DFT results

## ScSeF [P63/mmc]
RPA@r²SCAN results
formation enthalpy: -2.7 eV/atom

## MoSSe [Cm], +1.5% biaxial strain in the (100) plane
rVV10 results
volume per atom: 20 Å^3/atom

## PbMg3SeTe3 [P3m1]
DFT (r2SCAN) results
formation enthalpy: -0.9 eV/atom

## Sc6AgAuIn4 [I4/mmm]
DFT (r2SCAN) results
formation enthalpy: -0.6 eV/atom